Calculated properties

Task: estimate the r²SCAN+rVV10 result for Xe (Im-3m, No. 229) (at 4 GPa).
Answer: enthalpy relative to the fcc structure 27.98 meV/atom